monoclinic (P21/c) HfO2 (clamped to the polar phase's (111) plane at 0% biaxial strain, in its own lowest orientation) was studied in r²SCAN (remark: not checked against measurements; the monoclinic phase is strongly distorted), where its energy relative to the polar o-phase (Pca2_1) film equals 24.4 meV per formula unit.
Silicon at an interstitial site (Si_i) in sapphire (alumina) (with the pure elements as reservoirs) was studied in HSE06 (remark: a lower state may be missing; not checked against measurements), where its energy of formation for net charge -2 with the electron chemical potential at the VBM equals 24.73 eV and its energy of formation for net charge -4 with the electron chemical potential at the VBM equals 40.15 eV.
MoO2(HCl)(NH) adsorbed on Mo/N-terminated β-Mo2N(001) was studied in rev-vdW-DF2 (remark: this method missed its lab check; some starts fell apart, so it may be short-lived), where its ΔE_form, energy zero set by solid Mo and HCl, NH3, H2O and H2 gases equals -2.80 eV.
Within LAK on r²SCAN geometries, a Ga atom (bonded to 5 O at 1.89 to 2.09 Å) in a-InGaO (In:Ga = 1:1) (defect-free, quenched sample 3) (remark: such values missed their lab check; a learned potential made the glass) is found to have a C_Q(⁷¹Ga) of -13.2 MHz.